Computed values

C7H5P (Pc, No. 7) by r²SCAN+D3(BJ)-ATM => formation energy per atom 0.2 eV atom⁻¹
V2W2Mo3 (C2/m, No. 12) by DFT (PBEsol) => DOS within ~0.2 eV of EF 0.504 states/eV per atom
Zn6S2SeTe3 (P3m1, No. 156) by PET-OMat-S (machine-learned potential) => Hill-averaged shear modulus GH 23.66 GPa, VRH Young's modulus 61.25 GPa, single-crystal elastic constant C11 85.98 GPa, single-crystal elastic constant C12 32.51 GPa, single-crystal elastic constant C13 28.19 GPa, single-crystal elastic constant C33 97.58 GPa
Ti2InSi (P4/mmm, No. 123) by DFT (PBEsol) => single-crystal elastic constant C13 78.06 GPa, single-crystal elastic constant C33 218.3 GPa, single-crystal elastic constant C44 78.27 GPa, Poisson's ratio from the Hill-averaged bulk and shear moduli 0.325, polycrystalline longitudinal sound velocity 5.553 km/s, transverse wave speed cT in a polycrystalline solid 2.829 km/s
Te2Se (P63mc), +3% uniaxial strain along [0001] by r²SCAN+rVV10 => me* 0.13 m₀
ordered Sc4Pt2CuZn0.5Cd0.5 (P2/m, No. 10), -2.4% biaxial strain parallel to (001) by rev-vdW-DF2 => DOS within ~0.4 eV of EF 0.664 states/eV per atom
Na3PO4 (I-42m) by AM05 => me* 0.50 m₀
MgSr (Pm-3m) by HSE12+SOC => bulk modulus B0 20 GPa
SrCd2Br6 (C2/m, No. 12) by HSE06 hybrid DFT => volume 34 Å3/atom
Al6As5Sb (Pm, No. 6) by v2-sregTM => lowest photon energy hν with α ≥ 10 μm⁻¹ 2.865 eV, reflectance at 589 nm 31.14 %, real part of the complex refractive index at 589 nm 3.525, extinction coefficient at 589 nm 0.032, real part of the complex refractive index at 193 nm 1.193, extinction coefficient at 193 nm 2.605
YSc2AlN4 (C2/m) by SCAN => me* 0.32 m₀
Ba2VO3H (Immm, No. 71) by r²SCAN+rVV10 => me* 2.46 m₀
La2Pd4Ga3Si (P-4m2, No. 115) by r²SCAN+SOC (remark: doubtful) => DOS within ~0.2 eV of EF 0.524 states/eV per atom
B2 NiMn (Pm-3m), -0.5% biaxial strain in the (001) plane by r2SCAN meta-GGA => mean in-plane stress (negative in compression) -0.692 GPa
CuGe2 (C2/m, No. 12) by HSE06 hybrid DFT => DOS within ~0.2 eV of EF 0.301 states/eV per atom
Hf2Co (I4/mcm, No. 140), lattice fixed to that of Ta2Co by SCAN => DOS within ~0.2 eV of EF 1.134 states/eV per atom